DFT results

Compound	System	Theory	Remark	⁴⁷Ti isotropic hyperfine coupling constant [MHz]
m-zirconium(IV) oxide	nearest-neighbor C_O–Ti_Zr pair, charge +1, spin 1/2, on the O site with 3 Zr at a mean 2.09 Å, about C1 symmetry, nucleus: Ti with 1 C at 1.97 Å and 6 O at 1.98 to 2.28 Å, part of the defect, 1.97 Å from the atom with the most spin	PBEsol on HSE06 geometries	transition-metal guests' couplings missed their lab check; this charge is never the stable one; much of the isotropic part may be the PAW potential's error; the orbital term is left out, and may be large	4.25